Calculated properties

Q: What does DFT-r2SCAN give for FeIr8 (I4/mmm)?
A: The C13 is 235.2 GPa, the C33 is 553.2 GPa, the C44 is 242.4 GPa, the maximum spin magnetic moment on a single atom is 3.087 μ_B, the polycrystalline Poisson's ratio ν (Hill average) is 0.250 and the polycrystalline P-wave velocity is 5.413 km s⁻¹.

Q: What does DFT-PBEsol give for Gd3O (P6322, hexagonal)?
A: The C13 is 35.59 GPa, the C33 is 108.6 GPa, the C44 is 32.25 GPa, the maximum spin magnetic moment on a single atom is 7.046 μ_B, the polycrystalline Poisson's ratio ν (Hill average) is 0.269 and the polycrystalline P-wave velocity is 3.480 km s⁻¹.

Task: estimate the DFT-r2SCAN result for Tl2HCl (P4/mmm).
Answer: C13 5.94 GPa, C33 55.80 GPa, C44 2.41 GPa and polycrystalline Poisson's ratio ν (Hill average) 0.356

Task: estimate the r2SCAN+D3(BJ) result for GaGeS3 (P-31m, trigonal).
Answer: C13 7.39 GPa, C33 35.14 GPa, C44 4.98 GPa and polycrystalline Poisson's ratio ν (Hill average) 0.283

Task: estimate the DFT-PBEsol result for Ru2NiAl (P4/mmm, tetragonal).
Answer: C13 206.9 GPa, C33 333.5 GPa, C44 177.9 GPa, polycrystalline Poisson's ratio ν (Hill average) 0.291, polycrystalline P-wave velocity 6.562 km s⁻¹ and transverse sound velocity vt of the polycrystalline aggregate 3.562 km s⁻¹

Task: estimate the DFT-PBEsol result for In2BiS (P4/mmm, tetragonal).
Answer: C13 24.87 GPa, C33 123.5 GPa, C44 18.04 GPa, polycrystalline Poisson's ratio ν (Hill average) 0.309, polycrystalline P-wave velocity 3.451 km s⁻¹ and transverse sound velocity vt of the polycrystalline aggregate 1.815 km s⁻¹

Task: estimate the DFT-r2SCAN result for Ga3Al2As2Sb3 (I-4m2, tetragonal).
Answer: C13 43.46 GPa, C33 96.03 GPa, C44 45.24 GPa, polycrystalline Poisson's ratio ν (Hill average) 0.248, empirically estimated Vickers hardness 5.596 GPa and polycrystalline P-wave velocity 4.762 km s⁻¹

Q: What does DFT-PBEsol give for Ni2AgSb (P4/mmm)?
A: The C13 is 145.2 GPa, the C33 is 165.4 GPa, the C44 is 68.22 GPa, the polycrystalline Poisson's ratio ν (Hill average) is 0.392, the polycrystalline P-wave velocity is 4.456 km s⁻¹ and the transverse sound velocity vt of the polycrystalline aggregate is 1.882 km s⁻¹.

Q: What does DFT-PBEsol give for CrFe5Cu2 (I4/mmm, tetragonal) (remark: doubtful)?
A: The C13 is 157.4 GPa, the C33 is 271.9 GPa, the C44 is 147.8 GPa, the maximum spin magnetic moment on a single atom is 1.878 μ_B, the polycrystalline Poisson's ratio ν (Hill average) is 0.284 and the polycrystalline P-wave velocity is 6.205 km s⁻¹.

Q: What does DFT-r2SCAN give for Ti4CrMoCo2 (P4/mmm, tetragonal)?
A: The C13 is 89.95 GPa, the C33 is 232.3 GPa, the C44 is 73.50 GPa, the maximum spin magnetic moment on a single atom is 2.495 μ_B, the polycrystalline Poisson's ratio ν (Hill average) is 0.282 and the polycrystalline P-wave velocity is 5.987 km s⁻¹.

Q: What does DFT-r2SCAN give for RbAlAsH (P63mc, hexagonal)?
A: The C13 is 17.03 GPa, the C33 is 55.54 GPa, the C44 is 23.34 GPa, the polycrystalline Poisson's ratio ν (Hill average) is 0.230, the polycrystalline P-wave velocity is 4.581 km s⁻¹ and the transverse sound velocity vt of the polycrystalline aggregate is 2.712 km s⁻¹.

Task: estimate the DFT (LDA) result for CrCo7 (P-6m2, hexagonal) (remark: doubtful).
Answer: C13 147.0 GPa, C33 534.5 GPa, C44 130.0 GPa, maximum spin magnetic moment on a single atom 1.368 μ_B, magnetocrystalline anisotropy energy (positive for an easy axis) -0.001 meV per atom and MAE per unit volume (positive for easy-axis anisotropy) -0.015 MJ/m³